Calculated properties

1. BaSrZr2O6 (Imm2): WC (remark: doubtful: it includes the strain energy of another functional's geometry) ΔH_mix relative to SrZrO₃ (Imma) and BaZrO₃ (Imma) 9.508 meV atom⁻¹